Computed values

## LiHg₂TlSe₂O₂ [C2]
MACE-MPA-0 (machine-learned potential) results
bulk modulus: 49 GPa

## In₅Ge [Cmmm]
MACE-MPA-0 (machine-learned potential) results
remark: doubtful: it relaxed to a cell whose proportions differ from the given one's by over 8%
bulk modulus: 36 GPa

## ordered CrSe₀.₂₅S₁.₇₅ [Cm]
rVV10 results
bulk modulus: 52 GPa

## W₃Cr [Fm3̄m]
PBEsol results
bulk modulus: 308 GPa

## TaNiCuAl [F4̄3m]
EAM (force field) results
bulk modulus: 117 GPa

## Ru₂GeSb [Pmc2₁]
PBEsol results
bulk modulus: 173 GPa

## Ta₂NbAsSb₂ [Amm2]
PBEsol results
bulk modulus: 152 GPa

## NiCuAs₂ [P3̄m1]
PBEsol results
bulk modulus: 129 GPa

## In3Al2Sb2As3 [R3m]
SevenNet-l3i5 (machine-learned potential) results
bulk modulus: 49 GPa

## La2CoRhSi6 [Amm2]
HSE06 results
bulk modulus: 128 GPa

## KNa2MgH5 [Immm]
PBEsol results
bulk modulus: 27 GPa

## ordered Mg₀.₅Hg₀.₅SnAs₂ [I4̄]
PBEsol results
bulk modulus: 53 GPa

## MgZn₂Ga₃ [Cmmm]
PBEsol results
bulk modulus: 63 GPa

## Na₃WO₃F₃ [R3]
PBEsol results
bulk modulus: 47 GPa

## wolframite-type GaNbO₄
PBEsol results
bulk modulus: 204 GPa

## HfRh2Cu [P4/mmm]
HSE06 results
bulk modulus: 203 GPa

## Pt4Ni6LiAu [I4/mmm]
MACE-MPA-0 (machine-learned potential) results
bulk modulus: 166 GPa

## Mn₅As [Cmmm]
r2SCAN results
remark: doubtful: it relaxed to a cell whose proportions differ from the given one's by over 8%
bulk modulus: 61 GPa

## YTiIr₂Al [I4̄m2]
MACE-MPA-0 (machine-learned potential) results
bulk modulus: 137 GPa

## Ba₅SnS₆ [C2/m]
PBEsol results
bulk modulus: 48 GPa

## Cs₄Au₂HCl [P2/m]
PET-OMat-S (machine-learned potential) results
bulk modulus: 9 GPa

## Ge₅SnS₄Se₂ [P3̄m1]
PBEsol results
bulk modulus: 68 GPa

## Cu₂SnCl₆ [R3̄]
LDA results
bulk modulus: 30 GPa

## MgZr₂O₅ [Cmcm]
PET-MAD-S 1.6 (machine-learned potential) results
bulk modulus: 151 GPa